Computed values

amorphous In-Ga-Zn oxide (In:Ga:Zn = 1:1:2), O atom (bonded to 2 Ga and 1 Zn; 3.41 Å from the defect) at an O vacancy (charge +2; the missing O was bonded to 1 Ga and 2 Zn; nearest metals Zn at 2.4 Å, Zn at 2.5 Å, Ga at 3.0 Å, Zn at 3.1 Å and Ga at 3.3 Å)
functional: DFT (r2SCAN)
remark: not checked against measurements; a learned potential made the glass; without the cell's charged background, about 0.2 eV higher per unit of positive charge; with the core hole its sign may differ
initial-state O 1s binding-energy shift (relative to its element's mean in the defect-free film): 0.15 eV
initial-state O 1s binding-energy shift (relative to the same atom without the defect): -0.04 eV

amorphous In-Zn oxide (In:Zn = 2:1), In atom (bonded to 5 O; 3.64 Å from the defect) at interstitial H (charge -1; as a hydroxyl; nearest metals In at 2.4 Å, In at 2.5 Å, Zn at 2.6 Å, In at 2.7 Å and In at 2.8 Å)
functional: HSE06 on r2SCAN geometries
remark: such values missed their lab check, which had only other elements; a learned potential made the glass; it may ionize in a larger cell; metals trap two of the electrons, and in HSE06 such forms are almost never as stable as charge +1; includes a lasting rearrangement of the glass; the sign means little, as η is near 1
quadrupole coupling C_Q of ¹¹⁵In: -116 MHz

ZrO2:(Si,Sn) in the polar Pca2₁ phase, on 3.12% and 3.12% of cation sites respectively, stress-free boundary conditions, one quasirandom Zr30SiSnO64 simulation cell, whole-cell polarization switching that swaps polar and spacer layers
functional: HSE06 on r2SCAN+rVV10 geometries
calculated band gap (at the transition state): 5.47 eV

aqueous oxidation of the Si-Sb bond of SiF3-SbH2 (a cluster model of antimony-doped silicon) by peracetic acid, stepwise oxidative pathway, 1 M etchant, 3 added explicit waters
functional: B3LYP-D4/C-PCM
remark: this method missed its lab check
Gibbs energy rise at 25 °C (between the two points that set ωB97M-V's barrier): 29.7 kJ/mol

the aqueous cleavage of the Si-O bond of SiH3-OH by F⁻, 3 further explicit waters, etchant at 1 mol/L, associative path
functional: ωB97M-V/SMD//B3LYP-D4
remark: this method missed its lab check; rough, as its top isn't a saddle
gas-phase electronic part of the Gibbs energy barrier at 25 °C: 19.4 kJ/mol
continuum solvation part of the Gibbs energy barrier at 25 °C: 18.3 kJ/mol
zero-point part of the Gibbs energy barrier at 25 °C: 2.5 kJ/mol
thermal enthalpy part of the Gibbs energy barrier at 25 °C: 1.5 kJ/mol
entropic (-TΔS) part of the Gibbs energy barrier at 25 °C: 40.9 kJ/mol

diamond-cubic Ge (Fd-3m), Al on Ge's site next to interstitial Li, at the measured lattice, charge 0, C3v symmetry, atom: the defect's Li, with 1 Al and 9 Ge as neighbours
functional: DFT (r2SCAN)
on-site force constant (stiffest axis, with all other atoms held): 3.22 eV/Å²
on-site force constant (middle axis, with all other atoms held): 3.04 eV/Å²
on-site force constant (softest axis, with all other atoms held): 3.00 eV/Å²

substitutional defect Si_Se in an unsupported 1T-HfSe2 sheet one monolayer thick
functional: hybrid DFT (HSE06)
remark: a charge is only barely stable; such values missed their lab check
transition level above valence band (-1/-2): 1.23 eV
transition level below conduction band (-1/-2): 0.13 eV
transition level relative to the vacuum level (-1/-2): -4.90 eV

gaseous In(NH2)(NHtBu)2, name: amidobis(tert-butylamido)indium
functional: ωB97M-V without VV10//ωB97X-D3(BJ)
dipole moment: 0.70 D

OH-terminated amorphous SiO2 (4.1 OH nm⁻²), band of the Si-O stretch of OH bonded to Si (mixed with the Si-O stretch of O bonded to Hf and Si; one mode per cell) at the reacting site before the step (O)2Hf(NEtMe)2* + H2O → (O)2Hf(NEtMe)(OH)* + HNEtMe (earlier: Hf(NEtMe)4 binds at O-H and loses NEtMe as HNEtMe, then the grafted group loses NEtMe as HNEtMe to another O-H), A_cell = 1.5 nm²
functional: r2SCAN+rVV10
remark: such values missed their lab check in r2SCAN+rVV10; one small patch, and a learned potential made the glass
harmonic wavenumber: 979 cm-1
harmonic wavenumber with D in place of H: 979 cm-1

gas-phase dissociation AsCl2(OiPr) → AsCl(OiPr) + Cl
functional: CCSD(T)//ωB97X-D3(BJ)
remark: not checked against measurements
bond dissociation energy at 0 K: 3.39 eV

single Re atom on freestanding 1H-NbS2 monolayer with one S vacancy in the top S layer
functional: r2SCAN+rVV10 on rev-vdW-DF2 geometries
remark: not checked against measurements; noisy, as this method makes the sheet falsely magnetic
barrier to pass through the sheet from its deepest site: 1.88 eV

tetragonal PbTiO3 (P4mm), Fe(Pb) defect
functional: DD-RSH-CAM
remark: less sure for a partly filled d or f shell; this method missed its lab check
transition level above valence band (+1/0): 1.61 eV
transition level below conduction band (+1/0): 2.25 eV
transition level above valence band (0/-2): 2.99 eV
transition level below conduction band (0/-2): 0.87 eV

OH-terminated amorphous InGaZnO4 (6.9 OH nm⁻²), band of the O-H stretch of weakly hydrogen-bonded OH bonded to two Zn (the lower in wavenumber of 2 such; one mode per cell) at the reacting site before the step O-MoO2Cl* + H2O → O-MoO2(OH)* + HCl (earlier: MoO2Cl2 binds at O-H and loses Cl as HCl), A_cell = 1.2 nm²
functional: rev-vdW-DF2
remark: such values missed their lab check in r2SCAN+rVV10; one small patch, and a learned potential made the glass
harmonic wavenumber: 3297 cm-1

loss of one H atom from adsorbed CH3CH(CH3)NH2 to the surface, forming CH3CH(CH2)NH2* and H*, on Al-terminated NiAl(100)
functional: RPBE//rev-vdW-DF2
activation barrier from the adsorbed reactant: 1.23 eV
energy of the transition state relative to the gas-phase reactant: 0.41 eV

amorphous indium gallium oxide with an atomic In:Ga ratio of 3:1, O atom (bonded to 1 In and 2 Ga at 1.93 to 2.04 Å), quenched structure 5, no defects
functional: DFT (r2SCAN)
remark: such values missed their lab check; a learned potential made the glass
quadrupole coupling C_Q of ¹⁷O: 5.14 MHz
field-gradient asymmetry η: 0.31

Si(100)-(2×1), with one H on each dimer atom, reaction Si-H* + Mg(EtCp)2 → Si-Mg(EtCp)* + EtCpH (ligand exchange on a hydrogen-ended surface), 1.18 nm² cell
functional: HSE06-D3(BJ)//r2SCAN+rVV10 with a ωB97M-V cluster correction
remark: not checked against measurements
activation barrier (from the adsorbed state): 1.59 eV
transition-state energy (relative to the separated reactants): 0.77 eV
reverse barrier (from the adsorbed products): 0.93 eV
overall barrier (largest rise from any state to a later one, desorption included): 1.59 eV

amorphous indium zinc oxide with an atomic In:Zn ratio of 1:1, O atom (neighbours Zn at 2.04 Å (which has 5 O), In at 2.11 Å (6 O), In at 2.18 Å (3 O), In at 2.23 Å (6 O); 3.4 Å from the defect) at an O vacancy (charge 0; the missing O was bonded to 2 In and 2 Zn; nearest metals In at 1.4 Å, Zn at 1.7 Å, In at 2.6 Å, Zn at 2.7 Å and Zn at 3.0 Å), 1 eV broadening, energies calibrated against the measured ZnO peak
functional: r2SCAN with half a core hole
remark: such values missed their lab check; a learned potential made the glass; it may ionize in a larger cell
onset of the O K-edge absorption (where the cross-section reaches 0.25 Mb): 531.56 eV
centroid of the O K-edge absorption (over 528 to 548 eV): 538.63 eV
peak energy of the O K-edge absorption (1st of 2 peaks): 533.9 eV
peak energy of the O K-edge absorption (2nd of 2 peaks): 538.9 eV

amorphous 5:1:3 indium-gallium-zinc oxide, Zn atom (bonded to 4 O; 2.56 Å from the defect) at interstitial H (charge -1; as a hydroxyl; nearest metals Zn at 2.6 Å, Zn at 2.6 Å, In at 2.6 Å, In at 2.6 Å and Ga at 2.7 Å)
functional: HSE06 on r2SCAN geometries
remark: such values missed their lab check; a learned potential made the glass; metals trap two of the electrons, and in HSE06 such forms are almost never as stable as charge +1; includes a lasting rearrangement of the glass
quadrupole coupling C_Q of ⁶⁷Zn: -19.9 MHz

a Si dangling bond (backed by two Si and one O) near the interface of SiO2 on Si(001) (model 3), 0.7 Å into the Si from interface 2, total charge 0, reaction: Si-H + H′2 → Si-H′ + HH′
functional: HISS
remark: one path at one site in one model; the products have a lower arrangement; the same calculation in HSE06 missed its lab check
reverse barrier: 1.54 eV
reaction energy (final less initial state): 0.11 eV

MoS2, recoiling Mo atom, 2H polytype, bonded to 6 S, 150-atom cell at 0 K, at r2SCAN+rVV10's lattice, kicked along [1 -0.71 -0.29 -0.73], 24° from pointing at a bonded neighbour, on a line that passes 1.0 Å from the S atom 2.2 Å ahead, one trajectory after a recoil of 20.6 eV
functional: r2SCAN molecular dynamics
potential energy over the perfect crystal's (at 764.65 fs): 11.59 eV

alpha-Al2O3 (R-3c), Ca on Al's site next to a vacancy of O, charge +1, atom: O with 3 Al at 1.82 to 1.90 Å and 1 Ca at 2.49 Å, 2.5 Å from the defect
functional: r2SCAN ΔSCF
remark: such values missed their lab check
core-level O 1s binding-energy shift (relative to the perfect crystal): -0.49 eV
initial-state part of the O 1s shift (relative to the perfect crystal): -0.46 eV
final-state (screening) part of the O 1s shift (relative to the perfect crystal): -0.03 eV

interstitial oxygen in amorphous gallium zinc oxide (Ga:Zn = 1:1), mean over 4 sites with 1 Ga + 2 Zn around the defect's anion
functional: hybrid DFT (HSE06)
remark: a learned potential made the glass; not checked against measurements; a lower hop is often missed
lowest single-hop barrier (charge -2, the spare oxide ion moves on): 0.85 eV

bare monoclinic ZrO2(-111), ordered monolayer of the thiol C6HF5S (R-SH → RS* + H*, R = pentafluorophenyl, H* on a surface anion), 2.25 molecules per nm², 1 per cell
functional: rev-vdW-DF2
remark: this kind of calculation missed its lab check; such tilts were far too large
tilt of the tails from the surface normal: 52 degrees

TiN(111)/o-Hf0.5Zr0.5O2/TiN(111) capacitor with 5.6 excess O atoms/nm², Hf atom (bonded to 7 O at 2.04 to 2.35 Å; bonded to the added O; 3.0 Å into the orthorhombic Hf0.5Zr0.5O2 from the electrode's outer plane that the polarization points towards) at interstitial O (1.2 Å outside the electrode's outer plane that the polarization points towards) in a stack
functional: DFT (r2SCAN)
remark: one small model of the interface; the oxide has a head-to-head domain wall; includes a wider rearrangement of the stack; atoms move off their sites
Bader charge of Hf (ground state): 2.68 e